SCAN gives orthorhombic VTaTi2ZrN5 (Imm2) (remark: doubtful: it includes the strain energy of another functional's geometry) an energy of mixing from ZrTi2V2N5 and ZrTi2Ta2N5 in the Immm structure of -47.31 meV/atom.